formula, system, theory, remark, result
Si/Ti-terminated Ti5Si3(0001) with one outermost Si atom replaced by B, -, rev-vdW-DF2, -, B height above the topmost atoms of the clean surface -0.39 angstrom; B displacement from the ideal lattice site 0.50 angstrom; r(B–nearest Ti) 2.22 angstrom; atoms-in-molecules (AIM) charge of boron -1.57 e; largest atomic displacement in the host lattice 0.32 angstrom
interstitial B in the subsurface of Al/Sc-terminated Al3Sc(111), "1.1 boron atoms per nm², in the most stable of the sites lying 2.15 to 4.3 Å under the surface", rev-vdW-DF2, a host atom moved far off its site, B height above the topmost atoms of the clean surface -3.01 angstrom; r(B–nearest Al) 2.14 angstrom; atoms-in-molecules (AIM) charge of boron -2.56 e
Al-terminated Al3Ta(110) with subsurface interstitial B, "1.4 boron atoms per nm², in the most stable of the sites lying 2.15 to 5 Å under the surface", rev-vdW-DF2, -, B height above the topmost atoms of the clean surface -5.26 angstrom; r(B–nearest Al) 2.03 angstrom; r(B–nearest Ta) 2.10 angstrom; atoms-in-molecules (AIM) charge of boron -2.82 e
Co/Si-terminated CoSi(100) slab with B substituted for one of its top-layer Si atoms, -, rev-vdW-DF2, -, B height above the topmost atoms of the clean surface -0.43 angstrom; B displacement from the ideal lattice site 0.47 angstrom; r(B–nearest Co) 2.02 angstrom; r(B–nearest Si) 2.24 angstrom; atoms-in-molecules (AIM) charge of boron -0.28 e; largest atomic displacement in the host lattice 0.16 angstrom
Mo(111) with one Mo atom 0.7 Å below the surface replaced by B, -, rev-vdW-DF2, -, B height above the topmost atoms of the clean surface -1.06 angstrom; B displacement from the ideal lattice site 0.33 angstrom; r(B–nearest Mo) 2.35 angstrom; atoms-in-molecules (AIM) charge of boron -0.82 e; largest atomic displacement in the host lattice 0.22 angstrom
transition state for diffusion of B into the Si-terminated tetragonal MoSi2(112) surface, "1.2 boron atoms nm⁻², on the path linking the energetically preferred shallow (≤ 2.15 Å) and deeper (2.15–4.3 Å) subsurface positions", rev-vdW-DF2, -, B height above the topmost atoms of the clean surface -1.44 angstrom; r(B–nearest Si) 1.96 angstrom; r(B–nearest Mo) 2.29 angstrom; atoms-in-molecules (AIM) charge of boron -1.47 e
single B_Si defect 3.1 Å beneath the Si-terminated PtSi(011) surface, lattice parameters b < a < c, rev-vdW-DF2, -, B height above the topmost atoms of the clean surface -3.03 angstrom; B displacement from the ideal lattice site 0.35 angstrom; r(B–nearest Pt) 2.15 angstrom; atoms-in-molecules (AIM) charge of boron 0.40 e; largest atomic displacement in the host lattice 0.34 angstrom